Formula	Functional	Remark	Singlet–triplet gap, E(triplet) − E(singlet) [kJ mol⁻¹]
gaseous Ru(PF3)3	ωB97M-V//PBE0-D3(BJ)	a ground state's spin is unsure	7.4